ZnCaCd₂Mg₂Se₆ in Cm by r²SCAN -> frequency of the lowest Γ-point optical mode (negative values denote imaginary frequencies) 32.34 cm-1, one-third of the trace of the high-frequency dielectric tensor 5.095, n∞ (orientational average) 2.257
CuAu-ordered AlInAs2 in P-4m2, +1.6% uniaxial strain along [110] by PET-OMAD-S (machine-learned potential) -> frequency of the lowest Γ-point optical mode (negative values denote imaginary frequencies) 62.25 cm-1
RuTaN₂ in P6̄ by PET-OMat-S (machine-learned potential) -> frequency of the lowest Γ-point optical mode (negative values denote imaginary frequencies) -130.0 cm-1
GaIn₃N₄ in P3m1 by GGA-PBEsol -> frequency of the lowest Γ-point optical mode (negative values denote imaginary frequencies) 63.40 cm-1
BAs in P6₃mc, on the lattice of BP by revPBE+D3(BJ) -> frequency of the lowest Γ-point optical mode (negative values denote imaginary frequencies) 119.7 cm-1
EuGe2-type CaSi₂ by r²SCAN -> frequency of the lowest Γ-point optical mode (negative values denote imaginary frequencies) 180.1 cm-1
Ni2CuAg in Amm2 by PET-OMat-S (machine-learned potential) -> frequency of the lowest Γ-point optical mode (negative values denote imaginary frequencies) 73.89 cm-1
ZrSSe, sheet, on the lattice of SnSSe by GGA-PBE -> frequency of the lowest Γ-point optical mode (negative values denote imaginary frequencies) 104.2 cm-1
Ni₃Pd in R3̄m by EAM (force field) -> frequency of the lowest Γ-point optical mode (negative values denote imaginary frequencies) 72.77 cm-1
SnPbBa₂O₆ in Fm3̄m by RPBE -> frequency of the lowest Γ-point optical mode (negative values denote imaginary frequencies) -169.6 cm-1
CrRe2O9 in P4/mmm by MACE-MPA-0 (machine-learned potential) -> frequency of the lowest Γ-point optical mode (negative values denote imaginary frequencies) -205.7 cm-1
As₂GaAlN₄ in P3m1 by r²SCAN -> frequency of the lowest Γ-point optical mode (negative values denote imaginary frequencies) -27.30 cm-1
HfSiO₄ in Cmmm by GGA-PBEsol -> frequency of the lowest Γ-point optical mode (negative values denote imaginary frequencies) 141.8 cm-1, one-third of the trace of the high-frequency dielectric tensor 4.320, n∞ (orientational average) 2.079 [experiment: HfSiO4 (phase not stated): electronic permittivity 3.8]
Ge₃Se₂S₄ in P1̄ by PET-OMAD-S+D3(BJ) (machine-learned potential) -> frequency of the lowest Γ-point optical mode (negative values denote imaginary frequencies) 92.03 cm-1
NiRuGeSi in Pmn2₁ by SevenNet-l3i5 (machine-learned potential) -> frequency of the lowest Γ-point optical mode (negative values denote imaginary frequencies) 110.5 cm-1
B₂NP in R3m, +1.6% uniaxial strain along [0001] by GFN1-xTB (tight binding) -> frequency of the lowest Γ-point optical mode (negative values denote imaginary frequencies) 284.2 cm-1
RbYS2 in R-3m by GGA-PBEsol -> frequency of the lowest Γ-point optical mode (negative values denote imaginary frequencies) 77.97 cm-1, one-third of the trace of the high-frequency dielectric tensor 5.019, n∞ (orientational average) 2.240, birefringence (ne − no) -0.247
MoWO₆ in P4mm by GGA-PBE -> frequency of the lowest Γ-point optical mode (negative values denote imaginary frequencies) -209.9 cm-1
anatase TiO₂, -1% biaxial strain in the (001) plane by LDA -> frequency of the lowest Γ-point optical mode (negative values denote imaginary frequencies) 147.9 cm-1
NbTaLiAgO₆ in R3 by MACE-MPA-0 (machine-learned potential) -> frequency of the lowest Γ-point optical mode (negative values denote imaginary frequencies) 66.94 cm-1
CuAgHf₄ in C2/m by MACE-MPA-0 (machine-learned potential) -> frequency of the lowest Γ-point optical mode (negative values denote imaginary frequencies) 45.24 cm-1
theta-Al2O3 in C2/m, +3.38% shear strain between [001] and [010] by rigid-ion Morse (force field) -> frequency of the lowest Γ-point optical mode (negative values denote imaginary frequencies) 173.3 cm-1
cinnabar-type HgTe, +1% biaxial strain in the (0001) plane by PET-OMat-S+D3(BJ) (machine-learned potential) -> frequency of the lowest Γ-point optical mode (negative values denote imaginary frequencies) 22.25 cm-1
BiLiCa in P4/nmm by GGA-PBEsol -> frequency of the lowest Γ-point optical mode (negative values denote imaginary frequencies) 56.76 cm-1